{"compound": "pristine Cu(111)", "system": "inhibitor layer of hexamethyldisilazane (bound by SiMe3(NHSiMe3) → Si2C6H18N* + ½ H2), 1.48 nm² slab cell, inhibitor loading 0.7 molecules/nm²", "method": "r²SCAN+rVV10", "remark": "this layer may not form", "average C-Cu bond length to the surface [Å]": 2.16, "average total Bader charge of the largest chemisorbed fragment of a molecule [e]": -0.32, "change in cell dipole moment relative to the uninhibited surface, positive with the positive end outward [e Å]": 0.77}